DFT results

amorphous In-Ga oxide (In:Ga = 1:5), O atom (bonded to 1 In and 3 Ga; 2.61 Å from the defect) at an O vacancy holding one H (charge +1; as H on metal; the missing O was bonded to 1 In and 2 Ga; nearest metals Ga at 1.8 Å, In at 2.2 Å, Ga at 2.3 Å, Ga at 3.4 Å and Ga at 3.7 Å) / HSE06 on r²SCAN geometries (remark: such values missed their lab check; a learned potential made the glass) / quadrupole coupling C_Q of ¹⁷O: 2.50 MHz
one Mo atom adsorbed on 2% biaxially tensile-strained free-standing pristine monolayer h-BN, adatom at its adsorption site, supercell with 72 sheet atoms / r²SCAN+rVV10 / highest filled level relative to the vacuum (on the atom's side): -4.33 eV / lowest empty level relative to the vacuum (on the atom's side): -1.44 eV